DFT results

copper dialuminide (CuAl₂) (I4/mcm), vacancy-mediated migration of Pd, on Al's site, paired with a vacancy of Al
functional: PBEsol on r2SCAN geometries
remark: not checked against measurements; activation energies built on it missed their lab check
migration energy along [001]: 0.87 eV
upper limit on the migration energy for diffusion in all three dimensions: 0.91 eV
maximum saddle-point energy of the dopant-moving jumps, with the lowest dopant–vacancy pair as zero: 0.87 eV

diffusion of the interstitial H in bulk MnP-type NiSi
functional: r2SCAN
remark: not checked against measurements
energy barrier for migration: 0.27 eV

Al₂Sc intermetallic (Fd-3m), vacant Sc site (VSc)
functional: r2SCAN
remark: this method missed its lab check on diffusion in compounds
diffusion energy barrier: 0.94 eV
E_a of diffusion including the defect formation energy, stoichiometric compound at 300 °C: 2.94 eV

surface vacancy in fcc Ir(331), ideal cut
functional: RPBE
remark: the same calculation in r2SCAN missed its lab check on pure metals' adatoms
migration energy along [-110]: 1.76 eV
sum of the formation and migration energies for diffusion along [-110]: 2.48 eV
migration energy E_m for motion across [-110]: 2.01 eV
activation energy for diffusion perpendicular to [-110] (sum of formation and migration energies): 2.73 eV

tungsten (W) (Pm-3n), vacancy-mediated migration of Co, on W's site, paired with a vacancy of W
functional: r2SCAN
remark: not checked against measurements
migration energy along [001]: 3.03 eV
upper limit on the migration energy for diffusion in all three dimensions: 3.06 eV
maximum saddle-point energy of the dopant-moving jumps, with the lowest dopant–vacancy pair as zero: 2.36 eV
impurity–vacancy binding energy (positive if attractive): 0.14 eV

ditungsten nitride (W₂N) (I4₁/amd), Ti interstitial migration
functional: r2SCAN
remark: not checked against measurements; the host's order may not be its lowest; the ideal crystal is unstable in this method; a lower, disordered structure isn't counted
migration energy along [100]: 1.65 eV
migration barrier in all three dimensions: 1.75 eV
highest saddle-point energy along the Ti diffusion path relative to bulk Ti: 6.90 eV

Pt₂Al₃ intermetallic (P-3m1), Pt interstitial (Ptᵢ)
functional: PBEsol
remark: the same calculation in r2SCAN missed its lab check on diffusion in compounds
E_m in the basal plane: 2.19 eV
Q⊥c (formation plus migration), stoichiometric crystal at 300 °C: 3.40 eV

cobalt disilicide (CoSi₂) (Fm-3m), vacant Si site (VSi)
functional: PBEsol
remark: the same calculation in r2SCAN missed its lab check on diffusion in compounds
diffusion energy barrier: 1.74 eV
E_a of diffusion including the defect formation energy, stoichiometric compound at 300 °C: 4.25 eV

sapphire (aluminum oxide), He interstitial migration, path: the lowest for long-range travel, charge 0
functional: HSE06
remark: not checked against measurements
diffusion energy barrier: 2.32 eV
activation volume for migration (positive when the barrier increases with pressure): 2.6 Å^3
dE_m/dε for in-plane biaxial strain, (001) plane (ε > 0 in tension): -154 meV/%
minimum strain derivative of the migration barrier over orientations, uniaxial stress along [100] (tensile strain positive): -91 meV/%
largest (most positive) strain coefficient of the migration energy among orientations, under uniaxial tension along [100]: -35 meV/%

baddeleyite-type hafnia, Na interstitial migration, path: the lowest for long-range travel within one plane, charge +1
functional: PBEsol
remark: not checked against measurements
diffusion energy barrier: 2.55 eV

titanium aluminum nitride Ti₂AlN (P6₃/mmc), vacancy-mediated migration of W, on Al's site, paired with a vacancy of Al
functional: PBEsol on r2SCAN geometries
remark: not checked against measurements; activation energies built on it missed their lab check
migration barrier within the (001) plane: 1.04 eV
maximum saddle-point energy of the dopant-moving jumps, with the lowest dopant–vacancy pair as zero: 1.04 eV

Rh adatom on fcc Rh(111), in a larger cell of 150 sites, ideal cut
functional: RPBE
remark: the same calculation in r2SCAN missed its lab check
migration energy E_m: 0.19 eV